Formula	Space group	Case	Method	Remark	Substitution energy E<sub>sub</sub> [eV]
BaCaMnTe<sub>3</sub>	Cmcm	Bi substituting for Te (BiTe) (6-fold site), 1 out of 18	WC	not the ground state; doubtful: it includes the strain energy of another functional's geometry	1.94
Mg<sub>5</sub>PdIn	P4/mmm	Cd substituting for In (CdIn), 1 out of 4	OFR2	doubtful: it includes the strain energy of another functional's geometry	0.30